compound	symmetry	system	functional	Néel temperature in the mean-field approximation (linear response) [K]
K3Mn2P2F	P4/nmm, tetragonal	transition: Néel	r2SCAN linear response, mean field	1266